First-principles data

According to r2SCAN, TaFe4In (F-43m) has a shortest Fe–Fe distance of 2.44 Å, a shortest Fe–In bond length of 2.87 Å and a shortest Ta–Fe bond length of 2.87 Å. According to r2SCAN+U, O₂₄P₆V₇ (No. 2) has a convex hull distance ΔE_hull of 11 meV atom⁻¹ and a crystal density of 3.72 g/cm3. According to r2SCAN, Th3P4-type As₄U₃ has an arsenic electric field gradient (Vzz) of -1.25 ×10²¹ V/m², an asymmetry parameter of the electric field gradient at As of 0.00, a magnitude of the As quadrupole coupling constant of 9.40 MHz and a highest pure quadrupole resonance frequency of arsenic of 4.70 MHz. According to r2SCAN, ZrNb2Mo (P4/mmm) has an average Bader volume per Zr atom of 17.4 Å³, an average Bader volume per Nb atom of 18.9 Å³ and an average Bader volume per Mo atom of 18.9 Å³. According to r2SCAN+rVV10, K₃PaSe₈ (No. 121) has an average Bader volume per K atom of 22.3 Å³, an average Bader volume per Pa atom of 19.3 Å³ and an average Bader volume per Se atom of 35.6 Å³. At the r2SCAN level, AlPd₁₅Sn₄ (No. 123) shows a (ρλ)_max (worst transport axis) of 29.0 ×10⁻¹⁶ Ω m². According to r2SCAN+rVV10, CaCd₂Cs₂Se₄ (No. 12) has an effective mass of electrons along the crystallographic b axis of 0.23 mₑ, an effective electron mass at 2° to the a direction of 0.25 mₑ and a me* (2° from c*) of 0.33 mₑ. According to r2SCAN shifted to the HSE06 gap, NaAgS₂O₃·H₂O (No. 7) has a threshold energy for direct absorption of 1 per micrometer of 3.41 eV, a computed offset of the absorption onset above the band gap of 0.12 eV, a threshold energy for direct absorption of 10 per micrometer of 5.11 eV, an α at 589 nm (direct transitions only) of 0.00 per μm and an ideal solar cell efficiency for a 0.5 μm thick absorber with direct absorption only of 1.7 %. According to r2SCAN, CeCoFe2O6 (Pnn2) has a ⟨μ_spin(Co)⟩ including induced moments of 3.03 Bohr magnetons. At the r2SCAN level, C₃Hf₂S₃Ti₄ (No. 15) shows a (ρλ)_max (worst transport axis) of 56.7 ×10⁻¹⁶ Ω m². At the r2SCAN level, CFeHf (No. 189) shows an elastic constant C11 of 388 GPa, an elastic constant C12 of 133 GPa, an elastic constant C13 of 134 GPa, an elastic constant C33 of 466 GPa and an elastic constant C44 of 171 GPa. According to r2SCAN+U, CaMn₂O₄ (No. 70) has an electron effective mass m* of 1.20 mₑ.